Computed values

The reaction Ru(tmm)(CO)3 → Ru(tmm)(CO)2* + CO* (Ru(tmm)(CO)3 = tricarbonyl(trimethylenemethane)ruthenium) at a full inhibitor layer of butanal (bound by butanal → C4H7O* + ½ H2; 3.8 per nm²), less one molecule per cell, on bare Ru(0001) slab (slab cell with a surface area of 1.57 nm²) was studied in r2SCAN+rVV10 (remark: not checked against measurements; the inhibitors move aside, over an unknown barrier), where its reaction energy (from the separated reactants to the adsorbed products) equals -1.70 eV.